Calculated properties

formula; symmetry; case; functional; remark; result
MgSi2B12; Pnma; -; r²SCAN; -; total magnetic moment per atom 0.00 μB per atom
CsAlAs2S5; P1; (11-1) surface; r²SCAN; -; specific surface energy 0.31 J m⁻²
SrThO3; R3c; -; a switching path (energies and Berry phases in r2SCAN); -; intrinsic coercive field 12.0 MV/cm
O48 Po1 Sr16 Ti15; P-1; -; HSE06; -; calculated band-gap energy 2.60 eV
Ba1 N4 Na2 Th2; R-3m; -; HSE06; -; "calculated smallest direct gap 1.62 eV; calculated fundamental gap including spin–orbit effects 1.32 eV"
Al1 As1 Be1 S4 Zn3; C2; -; r²SCAN; -; E_form -0.92 eV atom⁻¹
Cs1 Na1 S3 U1; Cmcm; -; r2SCAN+rVV10; -; total magnetic moment per atom 0.00 μB per atom
Ge2 La1 Pd1; Cmcm; -; r²SCAN; -; total magnetic moment per atom 0.00 μB per atom
GaB6; R-3m; -; r²SCAN; -; bulk modulus 154 GPa
Ca1 O3(110) surface; P-42_1m; -; r2SCAN+rVV10; may be polar; specific surface energy 1.18 J m⁻²
Ba1 Ca3 Mg8 N8(0001) surface; P-3m1; -; r²SCAN; -; specific surface energy 1.01 J m⁻²
Cs1 Hf1 Li1 S2 Te1; Cmcm; no spin; r2SCAN+rVV10; -; "ρ_calc 5.09 g cm⁻³; cohesive energy E_c 4.45 eV atom⁻¹"